First-principles data

vdW-DF2 run on intermetallic Mg12PtIn3 (P4/mmm, No. 123), neutral indium vacancy (site 1 of 2), 32-atom host supercell finished: electronic density of states near the Fermi level (within about 0.4 eV) = 0.427 states/eV per atom
HISS run on Ca5Sn3H (calcium tin hydride) (Fmmm, No. 69), cadmium replacing calcium (4-fold site), substitution level 1/20 finished: electronic density of states near the Fermi level (within about 0.4 eV) = 0.297 states/eV per atom
BEEF-vdW run on Rb2NaNbOF5 (I4mm) (remark: doubtful: the average over energy may be far from the value at the Fermi level itself, and can even change the other way) finished: electronic density of states near the Fermi level (within about 0.4 eV) = 0.283 states/eV per atom
GGA-PBEsol run on TaNbN2 (tantalum niobium nitride) (P321, No. 150), carbon replacing nitrogen (next to 2 Nb and 3 Ta), substitution level 1/18 finished: electronic density of states near the Fermi level (within about 0.4 eV) = 0.101 states/eV per atom